r2SCAN+rVV10//rev-vdW-DF2 predicts that SiH₃SiH₂/Mo₃Si(110) (Si-terminated, Si precoverage 14.8 nm⁻²) (surface cell area 1.35 nm²) (remark: the same calculation in rev-vdW-DF2 missed its lab check on clean surfaces; the layer has a lower arrangement that the search missed) has a formation energy relative to SiH₄(g) and H₂(g) of -0.65 eV. PBEsol on HSE06 geometries gives N substituting for O neighboring Ca substituting for Al in corundum (Al₂O₃) (charge +1, spin 1/2, about C1 symmetry, nucleus: Al with 6 O at 1.83 to 2.01 Å, 2.63 Å from the atom with the most spin) (remark: this charge is never the stable one; the isotropic part lacks core polarization) an isotropic component of the aluminum-27 hyperfine interaction of 18.6 MHz and a b(²⁷Al) = (A_∥ − A_iso)/2 of 1.80 MHz. r2SCAN-D4//ωB97X-D3(BJ) gives the gas-phase reaction RuCp2 + Si(NH2)(OSiH3)3 → Ru(NH2)Cp + Si(OSiH3)3(cyclo[CHCHCHCHCH]) (second reactant: a molecular model of an amino group on oxide; surface modeled: silicon oxynitride) (remark: not checked against measurements; another of the model's groups binds in the highest saddle, which may lie too low) a TS enthalpy at 298 K relative to separated reactants (singlet pathway, step 1 of 2) of 205.1 kJ/mol. harmonic transition-state theory on RPBE//rev-vdW-DF2 gives the reaction AlH3(N(CH3)3)* → AlH3* + N(CH3)3* on Al-terminated Al3Ti(110) precovered with 17.9 Ti per nm² (surface cell area 1.4 nm²) (remark: the surface itself rearranges; the program warned about an electronic state; may be too fast, as any rise to the separated fragments isn't counted; further bonds break past the saddle) a log10 of the reaction probability per incident gas molecule at 300 °C of 0.0. ωB97M-V/SMD//B3LYP-D4 gives the third intermediate in the aqueous cleavage of the Si-N bond of Si(NH2)2(OH)-N(SiH3)2 (a cluster model of silicon nitride) by F⁻ with NH4⁺ (3 further explicit waters, etchant at 1 mol/L, its parts already together, associative path; at this point: adduct) a Si-N Wiberg bond order (bond to the leaving group) of 0.59, an intrinsic atomic orbital (IAO) charge on the Si center of 1.78 e, an IAO charge on the leaving N of -1.33 e and a Si-F Wiberg bond order (new bond) of 0.45. LAK on r2SCAN geometries gives an O atom (bonded to 1 In and 3 Zn; 2.18 Å from the defect) at an O vacancy holding two H (charge 0; as two H on metals; the missing O was bonded to 1 In and 3 Zn; nearest metals In at 2.0 Å, Zn at 2.1 Å, Zn at 2.1 Å, Zn at 2.3 Å and In at 3.3 Å) in amorphous In-Zn-O with In:Zn = 1:3 (remark: such values missed their lab check; a learned potential made the glass) a ¹⁷O quadrupolar coupling constant C_Q of -1.50 MHz. r2SCAN predicts that an O vacancy with added NH near the interface of amorphous HfO2 on amorphous In2O3 (5.4 Å into the amorphous HfO2 from interface 1) (remark: one site in one model; a nearby site is lower; a lower state of another sort isn't counted; a lower structure may be missing; the passivant doesn't stay bonded at the defect; includes a wider rearrangement of the stack; an unsure charge correction; its depth differs with its charge; not checked against measurements) has a passivation reaction energy (negative if exothermic) exchanging atoms with N₂ molecules and H₂ molecules, Fermi level at mid-gap of amorphous In₂O₃ of 0.41 eV. r2SCAN on HSE06 geometries predicts that Ni substituting for Hf in zircon-type HfSiO₄ (charge -2, spin 1, about C2v symmetry, nucleus: O with 1 Si at 1.61 Å, 1 Ni at 2.07 Å and 1 Hf at 2.18 Å, 2.07 Å from the atom with the most spin, mean of 2 alike) has a nuclear quadrupole coupling constant of ¹⁷O of 3.00 MHz and a spin density integrated over the atom's Voronoi cell of 0.034 electrons. HSE06 on r2SCAN geometries gives a Zn atom (bonded to 3 O and 1 H; to 4 O without the defect; 1.67 Å from the defect) at an O vacancy holding one H (charge +1; as H on metal; the missing O was bonded to 1 Ga and 2 Zn; nearest metals Zn at 1.7 Å, Zn at 2.0 Å, Ga at 2.9 Å, Ga at 3.0 Å and Ga at 3.4 Å) in amorphous Ga-Zn-O with Ga:Zn = 1:1 (remark: such values missed their lab check; a learned potential made the glass) a ⁶⁷Zn NMR quadrupolar coupling parameter C_Q of 26.7 MHz. transition-state theory on r2SCAN+rVV10 predicts that one triplet O2 molecule in amorphous GeS2 (at one cell's bottleneck, in a ring of 9 Ge and 9 S atoms, centred 2.48 Å from the nearest atom of the undisturbed glass, closest contact O to S 3.00 Å) (remark: not checked against measurements; a learned potential made the glass; the search can miss sites where the gas takes an electron or reacts; the top is approximate, as no saddle converged; uncertain by an order of magnitude or more; a real film may be far more permeable) has a cell-specific log10 permeability (mol/(m s Pa), dilute gas, T = 25 °C) of -17.1, a cell-specific log10 permeability (mol/(m s Pa), dilute gas, T = 200 °C) of -16.0 and a cell-specific log10 permeability (mol/(m s Pa), dilute gas, T = 400 °C) of -15.4. transition-state theory with Eckart tunneling on ωB97M-V//ωB97X-D3(BJ) gives the gas-phase ligand exchange Si(CH3)4 + SiH3N(CH3)2 → Si(CH3)3(N(CH3)2) + SiH3CH3 (remark: not checked against measurements) a log10(k_∞/cm³ molecule⁻¹ s⁻¹) at 100 °C of -45.9, a log10(k_∞/cm³ molecule⁻¹ s⁻¹) at 200 °C of -39.7, a log10(k_∞/cm³ molecule⁻¹ s⁻¹) at 300 °C of -35.6 and a log10(k_∞/cm³ molecule⁻¹ s⁻¹) at 400 °C of -32.7. HSE06//r2SCAN+rVV10 predicts that initially bare InP(110), after adsorbing 12.2 I per nm² (1.47 nm² cell) (remark: a lower structure may exist; a rebuilt layer, which a real surface needn't reach; r2SCAN+rVV10 missed its lab check on level shifts) has a change in vacuum level on surface modification, aligned to the potential in the slab interior of 0.94 eV.